With SOGGA11, we obtain for WMoRu5Ir intermetallic (Amm2) a mean density of states in a window of roughly ±0.4 eV centred on EF of 0.851 states/eV per atom. With WC, we obtain for V2RuPt intermetallic (Cmmm) a mean density of states in a window of roughly ±0.4 eV centred on EF of 0.838 states/eV per atom. With TM, we obtain for MgHfPtZn intermetallic (P-42m) a mean density of states in a window of roughly ±0.4 eV centred on EF of 0.390 states/eV per atom. Calculations on BaV3O8 (barium vanadium oxide) (C2/m) with DFT (PBEsol) (remark: doubtful: the average over energy may be far from the value at the Fermi level itself, and can even change the other way) yield a mean density of states in a window of roughly ±0.4 eV centred on EF of 0.308 states/eV per atom. Calculations on Hf4Ni4BiSb3 (hafnium nickel bismuth antimonide) (Fmm2) with r2SCAN+rVV10 yield a mean density of states in a window of roughly ±0.4 eV centred on EF of 0.558 states/eV per atom. With HISS, we obtain for InPd4BiSb2 (Cc) a mean density of states in a window of roughly ±0.4 eV centred on EF of 0.321 states/eV per atom. Calculations on Al2W2O7 (C2/m) (at 10 GPa) with DFT (r2SCAN) yield a mean density of states in a window of roughly ±0.4 eV centred on EF of 0.066 states/eV per atom. With hybrid DFT (HSE06), we obtain for Ag2CuNTe4 (I-4) a mean density of states in a window of roughly ±0.4 eV centred on EF of 0.229 states/eV per atom. With DFT (LDA), we obtain for HfVSi4C6 (Cm) a mean density of states in a window of roughly ±0.4 eV centred on EF of 0.322 states/eV per atom, a spin polarization around the Fermi energy of 36.18 % and a largest atomic spin magnetic moment of 0.520 μB. With WC, we obtain for TaNb2Mo2W6 intermetallic (Cm) (biaxial ε∥ = -3%, (100) plane) a mean density of states in a window of roughly ±0.4 eV centred on EF of 0.449 states/eV per atom. Calculations on TiNb3S8 (titanium niobium sulfide) (P-3m1) with rev-vdW-DF2 yield a mean density of states in a window of roughly ±0.4 eV centred on EF of 0.505 states/eV per atom. With v2-sregTM, we obtain for Pt4SeS5Te2 (P1) a mean density of states in a window of roughly ±0.4 eV centred on EF of 0.226 states/eV per atom. With LAK, we obtain for Ge2SbTe2Se (Pm) a mean density of states in a window of roughly ±0.4 eV centred on EF of 0.208 states/eV per atom. Calculations on Ga2Al5As4Bi3 (R3m) (same cell size and shape as Ga2Al5P4Bi3) with DFT (r2SCAN) yield a mean density of states in a window of roughly ±0.4 eV centred on EF of 0.039 states/eV per atom, an arithmetic mean of the Voigt and Reuss shear moduli of 34.57 GPa, an isotropic Young's modulus in the Voigt–Reuss–Hill (VRH) scheme of 89.99 GPa, a stiffness matrix element C11 of 128.7 GPa, a stiffness matrix element C12 of 52.65 GPa and a stiffness matrix element C13 of 43.55 GPa. With DFT (LDA), we obtain for Ru3Pd3Al5Sn intermetallic (Cmm2) (biaxial ε∥ = +1%, (001) plane) a mean density of states in a window of roughly ±0.4 eV centred on EF of 0.259 states/eV per atom. With SCAN, we obtain for MgYPd (Pnma) a mean density of states in a window of roughly ±0.4 eV centred on EF of 0.586 states/eV per atom.